Formula, Space group, Method, Formation energy per atom [eV atom⁻¹]
Pt3SnGe2, #191, HSE, -0.32
ZrTaC, #157, SevenNet-0 (machine-learned potential), -0.62
MoW3Si2C6, #156, MACE-MPA-0 (machine-learned potential), 0.25
InY3N, #221, AM05, -1.17
ZnLi2Br3Cl, #8, PET-OMAD-S+D3(BJ) (machine-learned potential), -1.48
CuIr2Ti, #123, GGA-PBEsol, -0.51
ZnPd2Ti, #139, r2SCAN-L, -0.57
GaCuMo4, #97, r²SCAN, 0.16